- As1 Bi1 Lu2 O8 in C2, +1.2% biaxial strain in the (001) plane: HSE12 (remark: doubtful: the cells may differ in a second way, such as a distortion that only some of them made, so their differences needn't come from the stated change) computed direct band gap 3.579 eV
- Hg1 Li2 O4 Pb1 in I-42m: PBEsol computed direct band gap 0.404 eV
- Zn2Cd3SSe4 in Imm2, +0.75% biaxial strain in the (001) plane: PBEsol computed direct band gap 0.786 eV
- KAgH2F4 in I422: HSE06 computed direct band gap 5.174 eV
- Ga2 In1 N3 in Imm2, +1% biaxial strain in the (100) plane: GAM computed direct band gap 0.488 eV
- B1 Br1 O3 Sn2 in P321: HSE06 computed direct band gap 3.557 eV
- ordered Si0.5Ge0.25Sn0.25 in Fmm2, at 1 GPa: r2SCAN (remark: doubtful: the gap is so narrow that the bands may be crossed or inverted) computed direct band gap 0.358 eV
- As1 K1 Na2 in R3m, on the lattice of KNa2P: r2SCAN computed direct band gap 0.339 eV
- Ga2S2Te in Cc, -1.5% uniaxial strain along [100]: LMBJ computed direct band gap 2.649 eV
- β-germanium nitride in P6_3/m: CAM-B3LYP computed direct band gap 6.970 eV
- ZrTiSnSe6 in P3m1, +1.5% uniaxial strain along [0001]: GAM (remark: doubtful: the gap is so narrow that the bands may be crossed or inverted) computed direct band gap 0.201 eV
- β-arsenic tritelluride, -0.8% biaxial strain in the (0001) plane: HSE06+D3(BJ) computed direct band gap 0.317 eV, strain energy per atom 1.106 meV per atom, mean in-plane normal stress in the tension-positive convention -0.862 GPa [observed: unstrained As2Te3 (C2/m): band gap = 1.0 eV (298 K)]
- H5 K1 Mg1 Na2 in Immm: AM05 computed direct band gap 3.283 eV
- YSeO in Cmce, on the lattice of YSO: HSE06 computed direct band gap 2.362 eV
- As1 Cd1 I1 Sr1 in R-3m: TASK computed direct band gap 1.520 eV
- Cs3Au3P2 in R-3m: HSE06 computed direct band gap 1.831 eV
- LiSeSbS in Pm: r2SCAN (remark: doubtful: the gap is so narrow that the bands may be crossed or inverted) computed direct band gap 0.088 eV
- 2H-SnS2 in P-3m1: sX-LDA computed direct band gap 2.453 eV [observed: smallest direct gap = 2.88 eV (CdI2 type, single crystal, forbidden direct transitions, optical absorption)]
- Y2ScInN4 in P4mm, +2% biaxial strain in the (001) plane, other dimensions held: HSE06 computed direct band gap 1.514 eV
- Ag1 Ba2 I6 Tl1 in R3: LDA computed direct band gap 2.759 eV
- Li2 Mg1 Sb2 Zn1 in P-4m2: DSH computed direct band gap 1.520 eV
- ordered GaSe0.5S0.5 in R3m, -1% uniaxial strain along [1-100]: TASK computed direct band gap 2.533 eV
- Ba4 Br1 Cl3 Se2 in Cm: HSE06 computed direct band gap 4.229 eV
- ordered SnS0.4Se0.6 in I4/mmm, on the lattice of Pb5S2Se3: HSE06 (remark: doubtful: the cells may differ in a second way, such as a distortion that only some of them made, so their differences needn't come from the stated change) computed direct band gap 0.282 eV